Q: What does HSE06 ΔSCF on r2SCAN+rVV10 geometries give for a surface Al atom (bonded to 3 N, and to F of the adsorbate; level with the adsorbate-free surface's top heavy atom; Al-N 1.82 to 2.05 Å, Al-adsorbate F 1.76 Å) beside intact adsorbed WF6 on bare AlN(10-10) (coverage 1.08 per nm²) (remark: its lab check passed, but had no case like this; partly dissociated, with a bond stretched by over 18%; its calibration, in a metal, may not carry over; at best metastable, as a reacted form is lower)?
A: The Al 2p3/2 binding energy (referenced to the vacuum level of the adsorbate-free surface, calibrated to one measured line) is 79.21 eV.

Q: What does PBEsol ΔSCF on r2SCAN+rVV10 geometries give for a surface Al atom (bonded to 6 Ni and 4 Al, and to Zn of the adsorbate; level with the adsorbate-free surface's top heavy atom; one of 2 alike) beside intact adsorbed ZnMe2 on clean NiAl(110) (1.08 nm⁻² coverage) (remark: its lab check passed, but had no case like this; its calibration, in a metal, may not carry over; at best metastable, as a reacted form is lower)?
A: The Fermi-referenced Al 2p3/2 XPS binding energy calibrated to a single measured peak is 72.48 eV.